Relaxed structures from a DFT study of N on C's site at the C core of the 90° Shockley partial in SiC (F-43m)

They can include metastable forms and reference structures, such as a clean host or a free molecule. Learned potentials proposed many of the starting structures, and made any amorphous part.

The defect in the dipole's cell (C287NSi288, charge -1), relaxed in r2SCAN:
576
Lattice="15.0888 -15.1411 0.0158 16.9147 15.1411 -0.0209 0 0 12.3218" pbc="T T T"
C 8.44 -7.889 0.013
C 13.823 -7.883 0.007
C 19.139 -7.864 0.006
Si 15.607 -7.254 0.008
C 15.639 -5.365 0.01
C 20.929 -5.37 0.011
Si 22.701 -4.759 0.016
Si 6.601 -4.698 0.008
Si 12.086 -4.718 0.003
Si 17.426 -4.733 0.01
C 22.752 -2.865 0.021
C 27.864 -2.921 0.003
C 6.525 -2.805 0.004
C 12.187 -2.825 0.004
C 17.518 -2.847 0.013
Si 2.879 -2.196 0.008
Si 14.025 -2.199 0.008
Si 19.309 -2.217 0.011
C 2.624 -0.308 0.03
C 14.278 -0.316 0.01
C 19.508 -0.329 0.017
Si 0.818 0.321 0
Si 16.075 0.321 0.003
Si 6.051 0.363 0.016
C 16.269 2.209 0.006
C 27.279 2.161 0.003
C 11.067 2.348 -0.004
Si 23.535 2.717 0.046
Si 18.072 2.839 0.005
Si 12.821 2.899 0.004
C 18.15 4.731 0.004
C 23.542 4.661 0.019
C 12.866 4.764 0.007
Si 19.948 5.349 0.006
Si 25.346 5.316 -0.003
Si 14.629 5.377 0.004
C 19.967 7.249 0.001
C 9.34 7.251 -0.004
C 14.638 7.254 0.003
Si 11.107 7.859 0.015
Si 16.402 7.887 -0.002
Si 21.757 7.881 0.002
C 11.088 9.717 0.038
C 16.368 9.773 -0.009
C 21.732 9.785 -0.007
Si 12.834 10.357 0
Si 18.131 10.407 -0.011
Si 14.484 12.908 -0.019
Si 24.534 -2.309 0.14
Si 10.908 0.503 0.141
C 25.053 -0.5 0.561
Si 8.809 0.509 1.168
C 26.595 -0.492 1.304
C 9.407 -2.733 1.45
C 13.062 -12.934 1.543
Si 14.819 -12.294 1.548
C 14.741 -10.404 1.547
C 20.032 -10.363 1.532
Si 11.129 -9.808 1.548
Si 16.508 -9.769 1.548
C 11.128 -7.889 1.545
C 16.492 -7.883 1.547
C 21.777 -7.875 1.54
Si 12.928 -7.256 1.548
Si 23.547 -7.281 1.548
Si 18.262 -7.247 1.547
C 12.962 -5.354 1.55
C 18.29 -5.367 1.549
C 7.549 -5.3 1.545
Si 9.365 -4.664 1.508
C 20.141 -2.867 1.549
Si 26.97 -2.326 1.54
Si 11.332 -2.152 1.53
C 22.132 -0.38 1.492
Si 18.692 0.315 1.546
Si 30.201 0.312 1.512
C 3.263 2.23 1.532
C 13.641 2.218 1.546
C 18.938 2.202 1.549
C 8.446 2.323 1.468
Si 26.269 2.72 1.539
Si 15.42 2.848 1.548
Si 20.779 2.8 1.546
Si 4.983 2.908 1.516
Si 10.197 2.951 1.527
C 15.493 4.735 1.545
C 20.84 4.705 1.546
C 26.242 4.663 1.533
C 10.218 4.8 1.539
Si 6.697 5.409 1.509
Si 11.989 5.383 1.545
Si 17.274 5.367 1.544
C 22.667 7.245 1.544
C 17.292 7.257 1.54
Si 13.751 7.872 1.544
Si 19.072 7.888 1.539
C 13.722 9.745 1.542
C 19.044 9.784 1.532
Si 15.469 10.393 1.532
Si 20.823 10.428 1.531
C 15.385 12.277 1.519
Si 17.119 12.929 1.521
C 16.91 14.82 1.52
Si 7.543 -7.237 1.555
C 23.542 -5.433 1.553
Si 25.296 -4.831 1.613
Si 14.767 -4.731 1.551
Si 20.066 -4.747 1.551
C 3.829 -2.815 1.552
C 14.866 -2.838 1.556
Si 21.917 -2.266 1.559
Si 16.679 -2.204 1.554
Si 5.612 -2.145 1.566
C 5.341 -0.256 1.613
C 11.747 -0.3 1.593
C 16.886 -0.317 1.557
Si 3.485 0.344 1.562
Si 13.49 0.327 1.566
C 24.378 2.099 1.64
Si 22.653 5.316 1.56
C 11.991 7.243 1.553
C 25.267 -2.992 1.692
Si 23.907 0.223 1.822
C 9.086 -0.276 2.894
Si 27.415 0.262 2.934
Si 8.598 -2.104 3.022
C 29.297 -0.337 3
Si 21.332 0.267 3.038
Si 7.577 2.953 3.017
C 7.579 4.807 3.044
Si 14.474 12.915 3.046
C 15.721 -12.926 3.087
Si 17.468 -12.284 3.092
C 12.052 -10.422 3.085
C 17.397 -10.4 3.087
Si 13.835 -9.783 3.086
Si 19.151 -9.756 3.082
C 8.441 -7.886 3.093
C 13.823 -7.887 3.086
C 19.132 -7.885 3.085
Si 15.608 -7.255 3.087
Si 20.896 -7.268 3.083
Si 10.235 -7.234 3.082
C 15.643 -5.365 3.088
C 20.903 -5.412 3.089
C 10.254 -5.304 3.071
Si 22.671 -4.839 3.091
Si 12.077 -4.705 3.089
Si 17.43 -4.733 3.089
Si 6.652 -4.64 3.091
C 22.674 -3.016 3.088
C 27.858 -2.906 3.085
C 12.157 -2.806 3.101
C 17.528 -2.846 3.09
C 6.647 -2.67 3.091
Si 2.873 -2.199 3.086
Si 14.014 -2.192 3.1
Si 19.321 -2.22 3.089
C 2.635 -0.307 3.087
C 14.274 -0.308 3.126
C 19.528 -0.332 3.078
Si 0.835 0.323 3.069
Si 10.857 0.348 3.095
Si 16.076 0.325 3.108
C 11.01 2.239 3.063
C 16.273 2.213 3.091
C 21.65 2.156 3.104
C 27.249 2.163 3.05
C 5.822 2.355 3.069
Si 18.076 2.844 3.089
Si 29.036 2.817 3.053
Si 12.786 2.855 3.081
C 12.845 4.734 3.084
C 18.154 4.737 3.085
C 23.544 4.676 3.121
Si 25.35 5.323 3.08
Si 9.341 5.407 3.075
Si 14.618 5.362 3.084
Si 19.955 5.354 3.086
C 14.632 7.241 3.083
C 9.338 7.259 3.081
C 19.977 7.261 3.079
Si 11.11 7.849 3.097
Si 16.398 7.88 3.08
Si 21.772 7.9 3.081
C 11.096 9.698 3.117
C 16.366 9.767 3.072
C 21.764 9.826 3.072
Si 12.832 10.358 3.084
Si 18.129 10.404 3.071
C 18.035 12.293 3.061
Si 24.361 -2.347 3.243
Si 6.015 0.504 3.215
Si 23.533 2.748 3.173
C 23.848 -0.515 3.691
Si 8.104 0.514 4.253
C 22.31 -0.5 4.416
C 26.759 -0.382 4.506
C 13.044 -12.939 4.615
Si 14.811 -12.301 4.624
C 14.737 -10.409 4.627
C 20.03 -10.36 4.632
Si 11.15 -9.784 4.625
Si 16.505 -9.773 4.627
C 11.14 -7.874 4.621
C 16.489 -7.886 4.628
C 21.778 -7.875 4.624
Si 18.26 -7.251 4.626
Si 23.547 -7.275 4.639
Si 7.543 -7.236 4.634
Si 12.935 -7.249 4.625
C 12.97 -5.352 4.624
C 18.287 -5.373 4.629
C 23.546 -5.424 4.645
C 7.549 -5.303 4.631
Si 20.063 -4.761 4.629
Si 9.362 -4.665 4.623
Si 14.774 -4.729 4.629
C 20.137 -2.888 4.629
C 3.812 -2.834 4.621
C 14.88 -2.841 4.631
C 9.399 -2.735 4.62
Si 21.913 -2.324 4.616
Si 26.968 -2.273 4.611
Si 16.695 -2.203 4.632
Si 5.577 -2.146 4.628
C 16.927 -0.318 4.635
Si 3.424 0.336 4.646
Si 18.735 0.315 4.624
Si 30.162 0.307 4.562
C 3.257 2.23 4.622
C 13.629 2.222 4.628
C 18.942 2.206 4.629
C 8.436 2.325 4.552
Si 15.416 2.848 4.628
Si 20.773 2.814 4.632
Si 26.341 2.802 4.624
Si 4.979 2.913 4.621
Si 10.191 2.907 4.601
C 15.49 4.735 4.626
C 20.838 4.717 4.63
C 26.281 4.71 4.614
C 10.213 4.772 4.611
Si 22.648 5.336 4.643
Si 6.699 5.407 4.596
Si 11.983 5.37 4.626
Si 17.273 5.365 4.625
C 11.989 7.232 4.632
C 17.29 7.254 4.621
C 22.664 7.257 4.625
Si 13.749 7.866 4.623
Si 19.072 7.882 4.621
C 13.722 9.738 4.617
C 19.041 9.776 4.612
Si 15.467 10.395 4.609
Si 20.818 10.418 4.611
C 15.38 12.284 4.592
Si 17.117 12.93 4.596
C 16.901 14.823 4.579
Si 25.307 -4.826 4.67
C 25.285 -2.979 4.709
Si 11.289 -2.154 4.656
C 5.168 -0.282 4.682
C 11.562 -0.268 4.701
Si 13.422 0.341 4.659
C 24.56 2.139 4.717
Si 25.007 0.249 4.899
C 7.826 -0.282 5.962
C 27.859 -2.922 6.146
Si 8.318 -2.137 6.095
C 19.629 -0.336 6.12
C 29.375 -0.341 6.113
Si 21.517 0.257 6.089
Si 27.577 0.257 6.051
C 21.69 2.155 6.146
C 27.273 2.155 6.15
C 5.874 2.259 6.146
Si 29.044 2.825 6.147
Si 7.586 2.94 6.105
C 7.577 4.796 6.131
C 18.037 12.297 6.141
Si 14.478 12.906 6.131
C 15.712 -12.926 6.167
Si 17.459 -12.283 6.171
C 12.056 -10.415 6.167
C 17.396 -10.395 6.169
Si 13.837 -9.779 6.169
Si 19.148 -9.738 6.164
C 8.443 -7.883 6.174
C 13.824 -7.883 6.168
C 19.138 -7.865 6.166
Si 15.609 -7.253 6.169
Si 10.241 -7.243 6.163
Si 20.908 -7.245 6.165
C 15.645 -5.362 6.17
C 20.929 -5.375 6.171
C 10.271 -5.328 6.151
Si 22.703 -4.773 6.187
Si 6.601 -4.697 6.17
Si 12.088 -4.715 6.164
Si 17.435 -4.73 6.17
C 22.759 -2.894 6.185
C 6.526 -2.804 6.166
C 12.19 -2.823 6.165
C 17.539 -2.843 6.171
Si 2.878 -2.196 6.169
Si 14.029 -2.197 6.17
Si 19.343 -2.217 6.166
C 2.622 -0.308 6.191
C 14.284 -0.313 6.172
Si 0.816 0.321 6.161
Si 16.086 0.323 6.165
Si 6.052 0.363 6.178
C 16.273 2.211 6.168
C 11.066 2.35 6.157
Si 18.079 2.84 6.168
Si 23.55 2.753 6.212
Si 12.819 2.901 6.166
C 18.152 4.731 6.167
C 23.549 4.682 6.178
C 12.865 4.765 6.168
Si 19.953 5.345 6.172
Si 25.352 5.327 6.159
Si 9.342 5.396 6.152
Si 14.628 5.379 6.167
C 19.969 7.247 6.165
C 9.338 7.25 6.162
C 14.637 7.255 6.165
Si 11.108 7.849 6.173
Si 16.401 7.888 6.16
Si 21.757 7.882 6.165
C 11.09 9.701 6.189
C 16.367 9.773 6.152
C 21.733 9.786 6.155
Si 12.832 10.353 6.154
Si 18.13 10.407 6.15
Si 24.539 -2.326 6.3
Si 10.906 0.504 6.304
C 25.076 -0.506 6.658
Si 8.809 0.509 7.331
C 26.61 -0.503 7.426
C 9.407 -2.732 7.611
C 8.445 2.324 7.63
C 13.055 -12.937 7.7
Si 14.814 -12.297 7.708
C 14.74 -10.406 7.708
C 20.032 -10.361 7.693
Si 11.131 -9.808 7.709
Si 16.507 -9.769 7.709
C 11.131 -7.888 7.706
C 16.493 -7.882 7.708
C 21.776 -7.872 7.703
Si 12.929 -7.255 7.709
Si 23.544 -7.273 7.718
Si 7.545 -7.237 7.717
Si 18.265 -7.244 7.708
C 12.965 -5.352 7.71
C 18.296 -5.363 7.71
C 23.539 -5.424 7.73
C 7.55 -5.3 7.706
Si 9.366 -4.663 7.669
Si 14.771 -4.729 7.711
Si 20.074 -4.738 7.713
C 20.16 -2.859 7.711
C 3.828 -2.815 7.714
C 14.876 -2.836 7.714
Si 26.969 -2.333 7.689
Si 11.334 -2.151 7.691
Si 16.696 -2.203 7.709
Si 21.946 -2.245 7.725
Si 5.611 -2.144 7.728
C 22.193 -0.371 7.695
C 16.929 -0.318 7.699
Si 3.483 0.345 7.723
Si 13.492 0.329 7.726
Si 18.764 0.307 7.681
Si 30.177 0.308 7.665
C 3.262 2.231 7.693
C 13.642 2.22 7.707
C 18.959 2.196 7.701
Si 26.266 2.719 7.698
Si 20.803 2.78 7.713
Si 4.983 2.909 7.678
Si 15.421 2.85 7.708
Si 10.196 2.952 7.689
C 15.493 4.737 7.706
C 20.85 4.694 7.712
C 26.247 4.665 7.692
C 10.217 4.8 7.702
Si 22.658 5.316 7.725
Si 6.697 5.412 7.672
Si 11.988 5.384 7.707
Si 17.274 5.366 7.706
C 11.99 7.243 7.715
C 22.668 7.246 7.707
C 17.291 7.258 7.702
Si 13.748 7.875 7.705
Si 19.073 7.887 7.701
C 13.717 9.749 7.701
C 19.044 9.784 7.694
Si 15.465 10.396 7.691
Si 20.823 10.428 7.693
C 15.378 12.279 7.675
Si 17.113 12.93 7.679
C 16.896 14.821 7.674
Si 25.303 -4.845 7.763
C 25.287 -3.031 7.818
C 5.34 -0.256 7.774
C 11.748 -0.298 7.754
C 24.392 2.116 7.779
Si 24.015 0.222 7.969
C 9.086 -0.276 9.056
Si 27.381 0.242 9.112
C 15.718 -12.926 9.247
C 12.05 -10.428 9.246
C 17.398 -10.398 9.248
Si 13.832 -9.786 9.247
Si 19.152 -9.751 9.244
C 13.823 -7.889 9.247
C 19.137 -7.877 9.247
Si 15.608 -7.256 9.248
Si 20.902 -7.251 9.246
Si 10.235 -7.236 9.243
C 15.645 -5.365 9.249
C 10.255 -5.305 9.231
Si 12.078 -4.705 9.249
C 27.855 -2.902 9.247
Si 2.87 -2.199 9.246
Si 8.598 -2.104 9.183
C 2.629 -0.307 9.246
C 19.548 -0.332 9.234
C 29.293 -0.337 9.162
Si 0.826 0.322 9.227
C 11.01 2.239 9.224
C 16.278 2.21 9.245
C 27.238 2.152 9.213
C 5.822 2.356 9.23
Si 18.083 2.837 9.242
Si 29.026 2.806 9.215
Si 12.786 2.856 9.241
Si 7.576 2.955 9.178
C 12.845 4.735 9.246
C 18.157 4.732 9.243
C 7.579 4.809 9.206
Si 19.957 5.35 9.246
Si 25.352 5.316 9.242
Si 9.342 5.409 9.237
Si 14.617 5.363 9.245
C 14.63 7.244 9.244
C 9.338 7.262 9.245
C 19.978 7.259 9.24
Si 16.397 7.882 9.24
Si 21.773 7.898 9.243
C 16.363 9.769 9.233
C 21.764 9.825 9.233
Si 12.829 10.364 9.246
Si 18.126 10.405 9.231
C 18.031 12.294 9.221
Si 14.469 12.92 9.206
Si 17.466 -12.283 9.252
C 8.442 -7.89 9.254
C 20.914 -5.389 9.255
Si 22.678 -4.779 9.267
Si 17.433 -4.731 9.25
Si 6.652 -4.641 9.252
C 22.704 -2.927 9.28
C 12.159 -2.806 9.26
C 17.533 -2.846 9.25
C 6.646 -2.671 9.252
Si 14.018 -2.192 9.256
Si 19.33 -2.216 9.251
C 14.284 -0.308 9.277
Si 21.385 0.24 9.276
Si 10.858 0.348 9.255
Si 16.092 0.322 9.253
C 21.67 2.13 9.29
Si 23.547 2.726 9.333
C 23.548 4.666 9.282
Si 11.109 7.854 9.261
C 11.095 9.701 9.28
Si 24.452 -2.293 9.361
Si 6.015 0.505 9.376
C 24.411 -0.519 9.522
Si 8.105 0.515 10.413
Si 30.156 0.304 10.726
C 8.436 2.325 10.712
C 16.899 14.824 10.742
C 13.04 -12.941 10.778
Si 14.808 -12.303 10.785
C 14.736 -10.41 10.788
C 20.031 -10.357 10.793
Si 11.147 -9.789 10.787
Si 16.504 -9.773 10.788
C 11.138 -7.878 10.782
C 16.489 -7.885 10.789
C 21.781 -7.868 10.785
Si 12.933 -7.251 10.786
Si 23.548 -7.263 10.798
Si 7.542 -7.24 10.794
Si 18.26 -7.248 10.787
C 12.968 -5.354 10.784
C 18.286 -5.37 10.792
C 23.549 -5.407 10.806
C 7.548 -5.305 10.791
Si 25.309 -4.806 10.835
Si 9.362 -4.667 10.783
Si 14.771 -4.731 10.788
Si 20.06 -4.748 10.793
C 20.133 -2.882 10.801
C 3.811 -2.834 10.781
C 14.876 -2.843 10.79
C 9.399 -2.736 10.781
Si 26.984 -2.262 10.79
Si 11.29 -2.155 10.815
Si 16.689 -2.206 10.789
Si 21.895 -2.243 10.803
Si 5.577 -2.146 10.788
N 21.872 -0.488 10.806
C 26.85 -0.38 10.75
C 5.166 -0.282 10.841
C 16.915 -0.321 10.789
Si 3.422 0.336 10.805
Si 13.427 0.339 10.813
Si 18.716 0.309 10.78
C 3.256 2.231 10.782
C 13.63 2.22 10.786
C 18.937 2.201 10.788
Si 15.418 2.845 10.784
Si 20.768 2.81 10.793
Si 26.337 2.787 10.79
Si 4.979 2.915 10.781
Si 10.192 2.907 10.762
C 15.491 4.733 10.785
C 20.836 4.713 10.79
C 26.279 4.701 10.778
C 10.214 4.772 10.771
Si 22.648 5.325 10.802
Si 6.7 5.412 10.756
Si 11.983 5.374 10.788
Si 17.274 5.362 10.783
C 11.989 7.237 10.797
C 17.29 7.253 10.78
C 22.664 7.25 10.787
Si 13.749 7.87 10.785
Si 19.071 7.882 10.779
C 13.721 9.742 10.781
C 19.04 9.777 10.771
Si 15.465 10.398 10.771
Si 20.817 10.418 10.771
C 15.377 12.286 10.756
Si 17.115 12.932 10.758
C 25.298 -2.965 10.882
C 11.565 -0.269 10.859
C 24.558 2.115 10.881
Si 25.051 0.219 10.992
C 7.825 -0.282 12.122
C 15.713 -12.926 12.328
Si 17.46 -12.283 12.332
C 12.057 -10.414 12.329
C 17.397 -10.395 12.329
Si 13.837 -9.779 12.33
Si 19.149 -9.737 12.325
Si 10.238 -7.247 12.323
Si 20.909 -7.242 12.326
C 10.268 -5.331 12.311
Si 8.318 -2.138 12.254
C 29.401 -0.34 12.301
Si 21.33 0.249 12.283
Si 27.609 0.267 12.259
C 21.653 2.135 12.311
C 5.874 2.26 12.305
Si 29.047 2.829 12.312
Si 7.587 2.94 12.264
C 7.579 4.796 12.29
Si 9.344 5.396 12.309
C 18.038 12.297 12.302
